| Compound | System | Method | Remark | Quadrupole coupling C_Q of ¹⁷O [MHz] |
|---|---|---|---|---|
| amorphous InGaZnO₄ with a low mass density of 4.75 g cm⁻³ | O atom (bonded to 2 In and 2 Zn; 3.16 Å from the defect) at interstitial H (charge -1; as H on metal; nearest metals In at 1.9 Å, Zn at 1.9 Å, In at 2.3 Å, Ga at 3.1 Å and In at 3.3 Å) | HSE06 on r2SCAN geometries | such values missed their lab check; a learned potential made the glass; usually not the lowest form at this charge; includes a lasting rearrangement of the glass | -3.24 |